Computed values

When a vacancy on the B sublattice in h-boron nitride (space group #194) (net spin 2 μB at charge -1 and 1 μB at charge -2) is calculated with DD-r²SCAN, the (−/2−) charge transition level above the VBM is 4.69 eV and the (−/2−) charge transition level below the CBM is 2.05 eV.

We ran r²SCAN+rVV10 on the reaction In-O + NH3 → In-NH2 + H-O of one molecule with one In-O bond in InGaZnO4 with an amorphous structure (at one 2.14 Å bond picked as typical, with the attacked In bonded to 6 O, and the leaving O to 1 Ga and 2 In at angles of 120° and 131° to the bond) (remark: a learned potential made the glass; other bonds change too) and found that its ZPVE contribution to the reactant-complex energy (w.r.t. the infinitely separated molecule and glass) is 0.17 eV and its ZPE correction to ΔE_rxn (relative to the separated gas molecule and glass) is 0.16 eV.

We ran harmonic transition-state theory on rev-vdW-DF2 on the cleavage of CH3CH(CH3)NH* into CH3CH(CH3)N* and H* on Al/Cu-terminated η2-CuAl(001) (setting with b shortest and a longest) (remark: this method missed its lab check on barriers) and found that its log10(k1/s⁻¹), forward step, T = 200 °C is -0.3, its log10(k1/s⁻¹), forward step, T = 300 °C is 2.1, its log10(k1/s⁻¹), forward step, T = 400 °C is 3.8 and its log10 of the backward rate constant in site⁻¹ s⁻¹ at 300 °C and unit coverages is 7.0.

We ran ωB97X-D3(BJ) on the gas-phase protolysis MoO2(acac)2 + HI → MoO2(acac)I + Hacac (Hacac: acetylacetone (enol), acac: acetylacetonate) and found that its entropy change of the reaction at 298 K and 1 bar is 51.9 J/(mol K) and its change in zero-point energy on reaction is 13.0 kJ mol⁻¹.